First-principles data

Calculations on YSc3InN5 (R3m) with PET-OMat-S (machine-learned potential) yield a Hill shear modulus of 113.3 GPa, an aggregate Young's modulus Y (VRH) of 280.5 GPa, a C11 of 348.3 GPa, a C12 of 101.9 GPa, a C13 of 88.24 GPa and a C33 of 349.2 GPa.
Calculations on Au2ZnSiS4 (I-42m) (at 4 GPa) with HSE06@PBE yield a calculated minimum direct energy gap of 1.456 eV.
With DFT (PBEsol), we obtain for RuRh (C2) (under biaxial strain of -0.5% in the (010) plane) a density of electronic states g(E) within roughly 0.2 eV on either side of the Fermi level of 0.928 states/eV per atom, a ΔE vs. the undeformed cell of 1.510 meV atom⁻¹ and a mean in-plane normal stress in the tension-positive convention of -3.333 GPa.
With DFT (PBE), we obtain for BaCaTi2O6 (P4mm) (under biaxial strain of +3% in the (001) plane) a lattice constant a of 4.008 Å, a lattice constant c of 7.959 Å, a density of 4.794 g/cm^3, a mean NN distance of 2.080 Å, a shortest Ba nearest-neighbour distance of 2.812 Å and a longest Ba–neighbour distance in the first coordination sphere of 2.840 Å.